DFT results

formula; space group; system; functional; result
SrPtIn; #62; -; a learned potential, on slabs that it relaxed and DFT didn't; "mean surface energy of the equilibrium shape, from slabs that a learned potential relaxed and DFT didn't 0.96 J/m²; share of the equilibrium shape on its main form of face, from slabs that a learned potential relaxed and DFT didn't 31 %; flatness of the equilibrium shape, from slabs that a learned potential relaxed and DFT didn't 1.1; elongation of the equilibrium shape, from slabs that a learned potential relaxed and DFT didn't 1.05; sphericity of the equilibrium shape, from slabs that a learned potential relaxed and DFT didn't 0.95"
CaZnF4; #88; -; a learned potential, on slabs that it relaxed and DFT didn't; "mean surface energy of the equilibrium shape, from slabs that a learned potential relaxed and DFT didn't 0.69 J/m²; share of the equilibrium shape on its main form of face, from slabs that a learned potential relaxed and DFT didn't 30 %; flatness of the equilibrium shape, from slabs that a learned potential relaxed and DFT didn't 1.12; elongation of the equilibrium shape, from slabs that a learned potential relaxed and DFT didn't 1; sphericity of the equilibrium shape, from slabs that a learned potential relaxed and DFT didn't 0.955"
Ba3SO6; #225; face: (1 1 0); a learned potential, on slabs that it relaxed and DFT didn't; "mean surface energy of the equilibrium shape, from slabs that a learned potential relaxed and DFT didn't 0.48 J/m²; share of the equilibrium shape on its main form of face, from slabs that a learned potential relaxed and DFT didn't 100 %; flatness of the equilibrium shape, from slabs that a learned potential relaxed and DFT didn't 1; elongation of the equilibrium shape, from slabs that a learned potential relaxed and DFT didn't 1; sphericity of the equilibrium shape, from slabs that a learned potential relaxed and DFT didn't 0.95; share of the equilibrium shape on {110}, from slabs that a learned potential relaxed and DFT didn't 0.00 %"
CeNi2Ga; #51; -; a learned potential, on slabs that it relaxed and DFT didn't; "mean surface energy of the equilibrium shape, from slabs that a learned potential relaxed and DFT didn't 1.478 J/m²; share of the equilibrium shape on its main form of face, from slabs that a learned potential relaxed and DFT didn't 31 %; flatness of the equilibrium shape, from slabs that a learned potential relaxed and DFT didn't 1.43; elongation of the equilibrium shape, from slabs that a learned potential relaxed and DFT didn't 1.13; sphericity of the equilibrium shape, from slabs that a learned potential relaxed and DFT didn't 0.93"
TaFe2B2; #139; -; a learned potential, on slabs that it relaxed and DFT didn't; "mean surface energy of the equilibrium shape, from slabs that a learned potential relaxed and DFT didn't 3.236 J/m²; share of the equilibrium shape on its main form of face, from slabs that a learned potential relaxed and DFT didn't 39 %; flatness of the equilibrium shape, from slabs that a learned potential relaxed and DFT didn't 1; elongation of the equilibrium shape, from slabs that a learned potential relaxed and DFT didn't 1.07; sphericity of the equilibrium shape, from slabs that a learned potential relaxed and DFT didn't 0.96"
Ba3CrO5; #140; -; a learned potential, on slabs that it relaxed and DFT didn't; "mean surface energy of the equilibrium shape, from slabs that a learned potential relaxed and DFT didn't 0.86 J/m²; share of the equilibrium shape on its main form of face, from slabs that a learned potential relaxed and DFT didn't 56 %; flatness of the equilibrium shape, from slabs that a learned potential relaxed and DFT didn't 1; elongation of the equilibrium shape, from slabs that a learned potential relaxed and DFT didn't 1.14; sphericity of the equilibrium shape, from slabs that a learned potential relaxed and DFT didn't 0.934"
LiInSi2O6; #15; face: (1 1 -1); a learned potential, on slabs that it relaxed and DFT didn't; "mean surface energy of the equilibrium shape, from slabs that a learned potential relaxed and DFT didn't 1.229 J/m²; share of the equilibrium shape on its main form of face, from slabs that a learned potential relaxed and DFT didn't 57 %; flatness of the equilibrium shape, from slabs that a learned potential relaxed and DFT didn't 1.01; elongation of the equilibrium shape, from slabs that a learned potential relaxed and DFT didn't 1.3; sphericity of the equilibrium shape, from slabs that a learned potential relaxed and DFT didn't 0.88; share of the equilibrium shape on {11−1}, from slabs that a learned potential relaxed and DFT didn't 20 %"
Ca6Bi3O2; #139; -; a learned potential, on slabs that it relaxed and DFT didn't; "mean surface energy of the equilibrium shape, from slabs that a learned potential relaxed and DFT didn't 0.65 J/m²; share of the equilibrium shape on its main form of face, from slabs that a learned potential relaxed and DFT didn't 37 %; flatness of the equilibrium shape, from slabs that a learned potential relaxed and DFT didn't 1.423; elongation of the equilibrium shape, from slabs that a learned potential relaxed and DFT didn't 1; sphericity of the equilibrium shape, from slabs that a learned potential relaxed and DFT didn't 0.90"
LaRu2Ge2; #139; face: (1 0 3); a learned potential, on slabs that it relaxed and DFT didn't; "mean surface energy of the equilibrium shape, from slabs that a learned potential relaxed and DFT didn't 1.91 J/m²; share of the equilibrium shape on its main form of face, from slabs that a learned potential relaxed and DFT didn't 29.7 %; flatness of the equilibrium shape, from slabs that a learned potential relaxed and DFT didn't 1.43; elongation of the equilibrium shape, from slabs that a learned potential relaxed and DFT didn't 1; sphericity of the equilibrium shape, from slabs that a learned potential relaxed and DFT didn't 0.95; share of the equilibrium shape on {103}, from slabs that a learned potential relaxed and DFT didn't 30 %"
ZnZrNb2O8; #3; -; a learned potential, on slabs that it relaxed and DFT didn't; "mean surface energy of the equilibrium shape, from slabs that a learned potential relaxed and DFT didn't 1.37 J/m²; share of the equilibrium shape on its main form of face, from slabs that a learned potential relaxed and DFT didn't 29 %; flatness of the equilibrium shape, from slabs that a learned potential relaxed and DFT didn't 1.07; elongation of the equilibrium shape, from slabs that a learned potential relaxed and DFT didn't 1.07; sphericity of the equilibrium shape, from slabs that a learned potential relaxed and DFT didn't 0.934"
Ag2HgGeSeS3; #8; -; a learned potential, on slabs that it relaxed and DFT didn't; "mean surface energy of the equilibrium shape, from slabs that a learned potential relaxed and DFT didn't 0.45 J/m²; share of the equilibrium shape on its main form of face, from slabs that a learned potential relaxed and DFT didn't 29 %; flatness of the equilibrium shape, from slabs that a learned potential relaxed and DFT didn't 1.074; elongation of the equilibrium shape, from slabs that a learned potential relaxed and DFT didn't 1.09; sphericity of the equilibrium shape, from slabs that a learned potential relaxed and DFT didn't 0.92"
TcCo2Ga8; Cmmm; -; a learned potential, on slabs that it relaxed and DFT didn't; "mean surface energy of the equilibrium shape, from slabs that a learned potential relaxed and DFT didn't 1.49 J/m²; share of the equilibrium shape on its main form of face, from slabs that a learned potential relaxed and DFT didn't 17 %; flatness of the equilibrium shape, from slabs that a learned potential relaxed and DFT didn't 1.028; elongation of the equilibrium shape, from slabs that a learned potential relaxed and DFT didn't 1.06; sphericity of the equilibrium shape, from slabs that a learned potential relaxed and DFT didn't 0.97"
DyWB4; #55; -; a learned potential, on slabs that it relaxed and DFT didn't; "mean surface energy of the equilibrium shape, from slabs that a learned potential relaxed and DFT didn't 2.88 J/m²; share of the equilibrium shape on its main form of face, from slabs that a learned potential relaxed and DFT didn't 33 %; flatness of the equilibrium shape, from slabs that a learned potential relaxed and DFT didn't 1.03; elongation of the equilibrium shape, from slabs that a learned potential relaxed and DFT didn't 1.031; sphericity of the equilibrium shape, from slabs that a learned potential relaxed and DFT didn't 0.95"
MnCo5Ga4; #166; -; a learned potential, on slabs that it relaxed and DFT didn't; "mean surface energy of the equilibrium shape, from slabs that a learned potential relaxed and DFT didn't 2.15 J/m²; share of the equilibrium shape on its main form of face, from slabs that a learned potential relaxed and DFT didn't 40 %; flatness of the equilibrium shape, from slabs that a learned potential relaxed and DFT didn't 1.03; elongation of the equilibrium shape, from slabs that a learned potential relaxed and DFT didn't 1; sphericity of the equilibrium shape, from slabs that a learned potential relaxed and DFT didn't 0.94"
CuIn3Se5; #1; -; a learned potential, on slabs that it relaxed and DFT didn't; "mean surface energy of the equilibrium shape, from slabs that a learned potential relaxed and DFT didn't 0.64 J/m²; share of the equilibrium shape on its main form of face, from slabs that a learned potential relaxed and DFT didn't 16 %; flatness of the equilibrium shape, from slabs that a learned potential relaxed and DFT didn't 1.05; elongation of the equilibrium shape, from slabs that a learned potential relaxed and DFT didn't 1.26; sphericity of the equilibrium shape, from slabs that a learned potential relaxed and DFT didn't 0.943"
Cu8Ge3; #167; -; a learned potential, on slabs that it relaxed and DFT didn't; "mean surface energy of the equilibrium shape, from slabs that a learned potential relaxed and DFT didn't 1.39 J/m²; share of the equilibrium shape on its main form of face, from slabs that a learned potential relaxed and DFT didn't 24 %; flatness of the equilibrium shape, from slabs that a learned potential relaxed and DFT didn't 1.03; elongation of the equilibrium shape, from slabs that a learned potential relaxed and DFT didn't 1; sphericity of the equilibrium shape, from slabs that a learned potential relaxed and DFT didn't 0.98"
InGa2AlO6; Pna21; -; a learned potential, on slabs that it relaxed and DFT didn't; "mean surface energy of the equilibrium shape, from slabs that a learned potential relaxed and DFT didn't 1.57 J/m²; share of the equilibrium shape on its main form of face, from slabs that a learned potential relaxed and DFT didn't 35 %; flatness of the equilibrium shape, from slabs that a learned potential relaxed and DFT didn't 1; elongation of the equilibrium shape, from slabs that a learned potential relaxed and DFT didn't 1.19; sphericity of the equilibrium shape, from slabs that a learned potential relaxed and DFT didn't 0.94"
Zn2GeO4; #148; -; a learned potential, on slabs that it relaxed and DFT didn't; "mean surface energy of the equilibrium shape, from slabs that a learned potential relaxed and DFT didn't 1.199 J/m²; share of the equilibrium shape on its main form of face, from slabs that a learned potential relaxed and DFT didn't 44 %; flatness of the equilibrium shape, from slabs that a learned potential relaxed and DFT didn't 1; elongation of the equilibrium shape, from slabs that a learned potential relaxed and DFT didn't 1.12; sphericity of the equilibrium shape, from slabs that a learned potential relaxed and DFT didn't 0.93"
ordered Sr0.5Ca0.5O2; #12; -; a learned potential, on slabs that it relaxed and DFT didn't; "mean surface energy of the equilibrium shape, from slabs that a learned potential relaxed and DFT didn't 0.66 J/m²; share of the equilibrium shape on its main form of face, from slabs that a learned potential relaxed and DFT didn't 34 %; flatness of the equilibrium shape, from slabs that a learned potential relaxed and DFT didn't 1.11; elongation of the equilibrium shape, from slabs that a learned potential relaxed and DFT didn't 1.27; sphericity of the equilibrium shape, from slabs that a learned potential relaxed and DFT didn't 0.824"
α-MnMoO4; C2/m; -; a learned potential, on slabs that it relaxed and DFT didn't; "mean surface energy of the equilibrium shape, from slabs that a learned potential relaxed and DFT didn't 0.40 J/m²; share of the equilibrium shape on its main form of face, from slabs that a learned potential relaxed and DFT didn't 69 %; flatness of the equilibrium shape, from slabs that a learned potential relaxed and DFT didn't 1.03; elongation of the equilibrium shape, from slabs that a learned potential relaxed and DFT didn't 1.49; sphericity of the equilibrium shape, from slabs that a learned potential relaxed and DFT didn't 0.81"
AgZn3GaS5; #1; -; a learned potential, on slabs that it relaxed and DFT didn't; "mean surface energy of the equilibrium shape, from slabs that a learned potential relaxed and DFT didn't 0.66 J/m²; share of the equilibrium shape on its main form of face, from slabs that a learned potential relaxed and DFT didn't 21 %; flatness of the equilibrium shape, from slabs that a learned potential relaxed and DFT didn't 1.19; elongation of the equilibrium shape, from slabs that a learned potential relaxed and DFT didn't 1.31; sphericity of the equilibrium shape, from slabs that a learned potential relaxed and DFT didn't 0.91"
ScZr3Sb2; #107; -; a learned potential, on slabs that it relaxed and DFT didn't; "mean surface energy of the equilibrium shape, from slabs that a learned potential relaxed and DFT didn't 1.52 J/m²; share of the equilibrium shape on its main form of face, from slabs that a learned potential relaxed and DFT didn't 45.5 %; flatness of the equilibrium shape, from slabs that a learned potential relaxed and DFT didn't 1.12; elongation of the equilibrium shape, from slabs that a learned potential relaxed and DFT didn't 1; sphericity of the equilibrium shape, from slabs that a learned potential relaxed and DFT didn't 0.94"
NiVTe2; #164; -; a learned potential, on slabs that it relaxed and DFT didn't; "mean surface energy of the equilibrium shape, from slabs that a learned potential relaxed and DFT didn't 0.58 J/m²; share of the equilibrium shape on its main form of face, from slabs that a learned potential relaxed and DFT didn't 47.6 %; flatness of the equilibrium shape, from slabs that a learned potential relaxed and DFT didn't 1; elongation of the equilibrium shape, from slabs that a learned potential relaxed and DFT didn't 1.06; sphericity of the equilibrium shape, from slabs that a learned potential relaxed and DFT didn't 0.94"
delafossite CuFeO2; #166; -; a learned potential, on slabs that it relaxed and DFT didn't; "mean surface energy of the equilibrium shape, from slabs that a learned potential relaxed and DFT didn't 0.97 J/m²; share of the equilibrium shape on its main form of face, from slabs that a learned potential relaxed and DFT didn't 88 %; flatness of the equilibrium shape, from slabs that a learned potential relaxed and DFT didn't 1; elongation of the equilibrium shape, from slabs that a learned potential relaxed and DFT didn't 1.858; sphericity of the equilibrium shape, from slabs that a learned potential relaxed and DFT didn't 0.81"
Y5TiN4; #12; -; a learned potential, on slabs that it relaxed and DFT didn't; "mean surface energy of the equilibrium shape, from slabs that a learned potential relaxed and DFT didn't 1.10 J/m²; share of the equilibrium shape on its main form of face, from slabs that a learned potential relaxed and DFT didn't 34 %; flatness of the equilibrium shape, from slabs that a learned potential relaxed and DFT didn't 1.065; elongation of the equilibrium shape, from slabs that a learned potential relaxed and DFT didn't 1; sphericity of the equilibrium shape, from slabs that a learned potential relaxed and DFT didn't 0.87"
KBaAsO4; Pnma; face: (0 1 1); a learned potential, on slabs that it relaxed and DFT didn't; "mean surface energy of the equilibrium shape, from slabs that a learned potential relaxed and DFT didn't 0.64 J/m²; share of the equilibrium shape on its main form of face, from slabs that a learned potential relaxed and DFT didn't 31 %; flatness of the equilibrium shape, from slabs that a learned potential relaxed and DFT didn't 1.207; elongation of the equilibrium shape, from slabs that a learned potential relaxed and DFT didn't 1.05; sphericity of the equilibrium shape, from slabs that a learned potential relaxed and DFT didn't 0.94; share of the equilibrium shape on {011}, from slabs that a learned potential relaxed and DFT didn't 2 %"
Cu2NiO3; #59; -; a learned potential, on slabs that it relaxed and DFT didn't; "mean surface energy of the equilibrium shape, from slabs that a learned potential relaxed and DFT didn't 1.20 J/m²; share of the equilibrium shape on its main form of face, from slabs that a learned potential relaxed and DFT didn't 35 %; flatness of the equilibrium shape, from slabs that a learned potential relaxed and DFT didn't 1.463; elongation of the equilibrium shape, from slabs that a learned potential relaxed and DFT didn't 1.05; sphericity of the equilibrium shape, from slabs that a learned potential relaxed and DFT didn't 0.88"
ZrNbN2; #123; face: (0 0 1); a learned potential, on slabs that it relaxed and DFT didn't; "mean surface energy of the equilibrium shape, from slabs that a learned potential relaxed and DFT didn't 1.84 J/m²; share of the equilibrium shape on its main form of face, from slabs that a learned potential relaxed and DFT didn't 64 %; flatness of the equilibrium shape, from slabs that a learned potential relaxed and DFT didn't 1; elongation of the equilibrium shape, from slabs that a learned potential relaxed and DFT didn't 1.04; sphericity of the equilibrium shape, from slabs that a learned potential relaxed and DFT didn't 0.82; share of the equilibrium shape on {001}, from slabs that a learned potential relaxed and DFT didn't 31 %"
Ta7S12; Pnnm; -; a learned potential, on slabs that it relaxed and DFT didn't; "mean surface energy of the equilibrium shape, from slabs that a learned potential relaxed and DFT didn't 1.17 J/m²; share of the equilibrium shape on its main form of face, from slabs that a learned potential relaxed and DFT didn't 30 %; flatness of the equilibrium shape, from slabs that a learned potential relaxed and DFT didn't 1.37; elongation of the equilibrium shape, from slabs that a learned potential relaxed and DFT didn't 1.04; sphericity of the equilibrium shape, from slabs that a learned potential relaxed and DFT didn't 0.94"
K6OTe2; #225; -; a learned potential, on slabs that it relaxed and DFT didn't; "mean surface energy of the equilibrium shape, from slabs that a learned potential relaxed and DFT didn't 0.20 J/m²; share of the equilibrium shape on its main form of face, from slabs that a learned potential relaxed and DFT didn't 97 %; flatness of the equilibrium shape, from slabs that a learned potential relaxed and DFT didn't 1; elongation of the equilibrium shape, from slabs that a learned potential relaxed and DFT didn't 1; sphericity of the equilibrium shape, from slabs that a learned potential relaxed and DFT didn't 0.858"
Sc7Sb2Te2; #44; -; a learned potential, on slabs that it relaxed and DFT didn't; "mean surface energy of the equilibrium shape, from slabs that a learned potential relaxed and DFT didn't 1.06 J/m²; share of the equilibrium shape on its main form of face, from slabs that a learned potential relaxed and DFT didn't 22 %; flatness of the equilibrium shape, from slabs that a learned potential relaxed and DFT didn't 1.089; elongation of the equilibrium shape, from slabs that a learned potential relaxed and DFT didn't 1.06; sphericity of the equilibrium shape, from slabs that a learned potential relaxed and DFT didn't 0.96"
Fe2Co2Al7; #139; -; a learned potential, on slabs that it relaxed and DFT didn't; "mean surface energy of the equilibrium shape, from slabs that a learned potential relaxed and DFT didn't 1.97 J/m²; share of the equilibrium shape on its main form of face, from slabs that a learned potential relaxed and DFT didn't 35 %; flatness of the equilibrium shape, from slabs that a learned potential relaxed and DFT didn't 1.16; elongation of the equilibrium shape, from slabs that a learned potential relaxed and DFT didn't 1; sphericity of the equilibrium shape, from slabs that a learned potential relaxed and DFT didn't 0.93"